Simulation summary

Formula  Space group  Method  Volume [Å³ per atom]
tetragonal intermetallic Ti3W2Al  No. 123  r²SCAN+SOC  16.1